Simulation summary

## amorphous In-Ga-Zn oxide (In:Ga:Zn = 5:1:6), O atom (bonded to 1 In and 3 Zn at 1.95 to 2.14 Å), defect-free, quenched sample 4
LAK on r2SCAN geometries results
remark: such values missed their lab check; a learned potential made the glass
¹⁷O quadrupole coupling constant (C_Q): -2.37 MHz

## Si/C co-substituted wurtzite AlN (2.08% of cation sites Si, 2.08% of anion sites C), stress-free, Al47SiCN47 SQS supercell, one configuration
r2SCAN+rVV10 results
remark: this method missed its lab check
thickness-extensional coupling factor squared, k_t²: 6.7 %

## F interstitial in amorphous InGaZnO4, site where it relaxes to a fluoride ion in the -1 charge state, F coordinated to Ga (1.88 Å) and In (2.39 Å), Fermi level at the CBM, relative to ½F2
DD-PBE0 results
remark: a learned potential made the glass; not checked against measurements; one site in one model; includes a lasting rearrangement of the glass
defect formation energy, q = -1: -3.75 eV

## gas-phase reaction MnCp(CO)2(py) → MnCp(CO)(py) + CO, py: pyridine
a collision-limit estimate on ωB97M-V//PBE0-D3(BJ) results
remark: not checked against measurements; unsure, as CCSD(T) disagrees; a ground state's spin is unsure
log10(k∞,max/s⁻¹) at 200 °C: 3.7
log10(k∞,max/s⁻¹) at 300 °C: 6.5
log10(k∞,max/s⁻¹) at 400 °C: 8.4

## near-interface oxygen vacancy at the Al2O3/In0.5Ga0.5As(001) interface with cation termination, 3.3 Å into the amorphous Al2O3 from interface 2, the lower cation-terminated (001) face of In0.5Ga0.5As against Al2O3, at a site bonded to 3 Al, Fermi level at the VBM of In0.5Ga0.5As, against O2 molecules
r2SCAN meta-GGA results
remark: one site in one model; a nearby site is lower; a lower state of another sort isn't counted; a lower structure may be missing; not checked against measurements
formation energy (q = +2): 5.09 eV

## Hf2Si in I4/mcm
r2SCAN + Boltzmann transport results
remark: this method missed its lab check
λ_a at 295 K, electron mean free path from (ρλ)_a/ρ_ph,a: 9.53 nm
electron mean free path λ along c at 295 K, from the ρλ product and the phonon-limited resistivity: 8.74 nm
current-weighted electron mean free path along the a axis at 295 K: 11.0 nm
current-weighted average electronic mean free path in the c direction at 295 K: 10.3 nm

## Lu-doped InGaZnO4 (R3m, 25% of Ga sites substituted, 3.1×10²¹ cm⁻³), Ga and Zn ordered into separate layers, periodic impurities in the neutral charge state, lattice vectors from r2SCAN before doping, SOC off
HSE06 on r2SCAN geometries results
remark: not checked against measurements
v_doped/v_undoped (conduction band velocity, supercell folding corrected, at the filling level for one electron per dopant): 1.03
fraction of spectral weight remaining in the unfolded conduction band at the one-electron-per-dopant filling level: 91 %
Lu character of the CB (at E_F for 1 e⁻ per dopant): 2.1 %
wavefunction weight of the undoped conduction band on the replaced atom, at the nominal Fermi level for one electron per impurity atom: 4.3 %

## polar orthorhombic (Pca21) ZrO2 with Sc on 6.25% of the cation sites and Ta on 6.25% of the cation sites, zero stress, one Zr28Sc2Ta2O64 SQS supercell, coherent switching, oxygen moving across the cation planes, Pbcm pathway
r2SCAN meta-GGA results
remark: the same calculation in r2SCAN+rVV10 missed its lab check; real films switch at far lower fields
intrinsic coercive field from max. dE/dP along the path, forward switching: 14.7 MV/cm
E_c,int from the path's maximum slope, backward direction: 14.7 MV/cm